Computed values

compound, space group, system, theory, isomer shift at Ir nuclei with respect to a metallic Ir absorber [mm/s]
monoclinic Ba6IrS2I3, "C2/m, no. 12", 193Ir Mössbauer spectrum, r2SCAN+rVV10, 2.97